DFT results

Compound; System; Theory; Remark; Work function of the unfunctionalized surface [eV]
adsorbate-free Al(111) surface; ordered monolayer of the sulfonic acid C4H10O3S (R-SO3H → RSO3* + ½ H2, R = butyl), coverage 4.84 molecules nm⁻², 1 per surface cell; r2SCAN+rVV10 on rev-vdW-DF2 geometries; not checked against measurements; 4.21